GGA-PBEsol predicts that TaN in P-62m, no. 189 has an energy relative to the WC type structure of -8.89 meV/atom.